DFT results

Q: What does GGA-PBE give for Al₅PAs₄ (#160)?
A: The bulk modulus is 70 GPa.

Task: estimate the GGA-PBEsol result for Si₆Ge₃CSn₂ (#1).
Answer: bulk modulus 82 GPa

Task: estimate the PET-OMAD-S (machine-learned potential) result for Li₂CuVS₄ (#111).
Answer: bulk modulus 18 GPa

Q: What does PET-OMat-S (machine-learned potential) give for GaAl₅AsP₅ (#8)?
A: The bulk modulus is 80 GPa.

Task: estimate the MEAM (force field) result for CoCu (#59).
Answer: bulk modulus 164 GPa

Q: What does PET-OMat-S (machine-learned potential) give for SrEuSi₃Ge (#44)?
A: The bulk modulus is 53 GPa.

Task: estimate the r²SCAN result for chalcopyrite MgSiP2 (I-42d).
Answer: bulk modulus 80 GPa

Q: What does PET-MAD-S 1.6 (machine-learned potential) give for Bi₂Cl₅F (#139)?
A: The bulk modulus is 39 GPa.

Task: estimate the PET-OMat-S (machine-learned potential) result for HfWO₄ (#14).
Answer: bulk modulus 213 GPa

Q: What does r²SCAN give for Si₃Ge₅ (#215)?
A: The bulk modulus is 81 GPa.

Task: estimate the PET-MAD-S 1.6+D3(BJ) (machine-learned potential) result for Sb₈Te₃Se₂S₇ (#6).
Answer: bulk modulus 24 GPa

Task: estimate the PET-OMat-S (machine-learned potential) result for GaH3 (Fd-3m).
Answer: bulk modulus 30 GPa

Task: estimate the GGA-PBE result for TaNbP2 (Imm2).
Answer: bulk modulus 197 GPa

Task: estimate the PET-MAD-S 1.6 (machine-learned potential) result for TaNbCN (#25).
Answer: bulk modulus 258 GPa

Q: What does SevenNet-0 (machine-learned potential) give for CdAl₂O₄ (#63)?
A: The bulk modulus is 182 GPa.

Task: estimate the MACE-MPA-0 (machine-learned potential) result for Ba₂RuSnO₆ (#225).
Answer: bulk modulus 129 GPa

Task: estimate the EAM (force field) result for FeCoPt₂ (#65).
Answer: bulk modulus 224 GPa

Q: What does PET-MAD-S 1.6 (machine-learned potential) give for In3PAsSb (Cm)?
A: The bulk modulus is 54 GPa.

Task: estimate the SevenNet-0 (machine-learned potential) result for HfZrTiMoSi₈ (#3).
Answer: bulk modulus 147 GPa

Q: What does PET-OMat-S+D3(BJ) (machine-learned potential) give for WMoSe₂Te₂ (#31)?
A: The bulk modulus is 53 GPa.

Task: estimate the SevenNet-0 (machine-learned potential) result for Zn₂Al₅ (#12).
Answer: bulk modulus 68 GPa

Q: What does PET-OMat-S (machine-learned potential) give for Pd₂GeSi (#26)?
A: The bulk modulus is 133 GPa.

Q: What does PET-MAD-S 1.6 (machine-learned potential) give for In₃Al₂P₃As₂ (#8)?
A: The bulk modulus is 66 GPa.

Q: What does PET-OMAD-S (machine-learned potential) give for Si₃Ge₂Sn (#44)?
A: The bulk modulus is 69 GPa.

Task: estimate the GGA-PBEsol result for Li2VAlO4 (Pmmn).
Answer: bulk modulus 121 GPa

Task: estimate the GGA-PBEsol result for TaMoN₂ (#164).
Answer: bulk modulus 365 GPa

Q: What does GGA-PBEsol give for Mg₃ZnF₈ (#12)?
A: The bulk modulus is 103 GPa.

As measured, CdTe (F-43m) has a bulk modulus of 42.5 GPa (zincblende, ultrasonic).
Q: What does r²SCAN give for zinc blende CdTe (#216)?
A: The bulk modulus is 40 GPa.

Q: What does EAM (force field) give for Fe₃PtNi₈ (#47)?
A: The bulk modulus is 169 GPa.

Q: What does GGA-PBEsol give for InAlPAs (#25)?
A: The bulk modulus is 70 GPa.

Q: What does GGA-PBEsol give for Mg₃ZnSi₄O₁₂ (#5)?
A: The bulk modulus is 102 GPa.

Task: estimate the PET-OMAD-S (machine-learned potential) result for Pt₂GeSi (#11).
Answer: bulk modulus 171 GPa